Task: estimate the PBEsol (partly with r2SCAN force constants) + T-matrix and Boltzmann transport result for interstitial Cl (Cl_{i}) in 3C-SiC (charge +1, no free-carrier scattering, 1e20 defects/cm³) (remark: the same calculation in r2SCAN missed its lab check on dopants that give free carriers; the defect's scattering is probably a little low; from a small supercell, whose images affect the defect strongly).
Answer: mean phonon-defect scattering rate from the force-constant change alone (2 THz) 0.093 ns⁻¹, mean phonon-defect scattering rate from the force-constant change alone (3 THz) 0.58 ns⁻¹, mean phonon-defect scattering rate from the force-constant change alone (4 THz) 2.5 ns⁻¹, mean phonon-defect scattering rate from the force-constant change alone (6 THz) 30 ns⁻¹, mean phonon-defect scattering rate from the force-constant change alone (8 THz) 110 ns⁻¹ and mean phonon-defect scattering rate from the force-constant change alone (12 THz) 81 ns⁻¹